First-principles data

Cu2CdGeS2Se2 (space group Fmm2) | DFT-r2SCAN | calculated smallest direct gap 0.481 eV
ordered Mg0.2Zn0.8Se0.4Te0.6 (space group I-4m2), +1.2% [001] uniaxial strain | DFT-HSE06 | calculated smallest direct gap 2.047 eV | elastic strain energy 0.490 meV per atom | applied uniaxial stress (σ > 0 for tension) 0.487 GPa
SrBi2ZrO6 (space group R3), external pressure of 2 GPa | DFT-HSE06 | calculated smallest direct gap 4.250 eV
K3AuC4N4 (space group R3c) | r²SCAN0 | calculated smallest direct gap 6.734 eV
Ba2MgS2I2 (space group I4/mmm) | DD-RSH-CAM+SOC | calculated smallest direct gap 4.320 eV
Ti4Pt4Pb3Si (space group Amm2), same cell size and shape as Ti4Pt4Ge3Si | DD-RSH-CAM | calculated smallest direct gap 0.976 eV
Rb2MgZnSTe2 (space group Cm), on the lattice of K2MgZnSTe2 | DSH+SOC | calculated smallest direct gap 3.775 eV
BaHgF4 (space group P4/mmm) | BLYP | calculated smallest direct gap 2.558 eV